Compound  Symmetry  Theory  ΔH$_{f}$ [eV per atom]
orthorhombic Ba$_{4}$Li$_{3}$AgSb$_{4}$  Imm2, No. 44  r2SCAN meta-GGA  -1.10